Formula	Case	Theory	Remark	Result
H on the O site of o-Hf0.5Zr0.5O2 sandwiched between TiN(111) electrodes having 5.6 more O per nm²	1.9 Å from the electrode's outer plane at interface 1, at a site bonded to 2 Hf + 3 Ti, 6.3×10¹³ per cm²	DFT-PBEsol	one site in one model	number of Bader electrons that the electrode gains from the defect 0.21; Bader charge of the H atom -0.63 e
Cl_O substitution in the TiN(001)/amorphous HfO2/TiN(001) sandwich containing 5.2 extra O per nm²	2.3 Å from the electrode's outer plane at interface 1, at a site bonded to 1 Hf + 1 Ti, 8.6×10¹³ per cm²	DFT-PBEsol	one site in one model	number of Bader electrons that the electrode gains from the defect 0.33; Bader charge of the Cl atom -0.66 e
O vacancy in a sandwich of monoclinic HfO2(001) between TaN(001) electrodes	2.0 Å from the electrode's outer plane at interface 1, at a site bonded to 2 Hf + 1 Ta, 7.5×10¹³ per cm²	DFT-HSE06	one site in one model; the defect moves or rebonds away from this site; unstable Bader basins	number of Bader electrons that the electrode gains from the defect 1.27
C_O point defect in a-Al2O3 sandwiched by Mo(110) contacts	7.9 Å from the electrode's outer plane at interface 1, in the amorphous Al2O3, at a site bonded to 3 Al, 8.9×10¹³ per cm²	DFT-r2SCAN	one site in one model; includes another atom's leaving its site	number of Bader electrons that the electrode gains from the defect -0.28; Bader charge of the C atom -2.32 e; length of the C atom's shortest bond, to Al 1.91 Å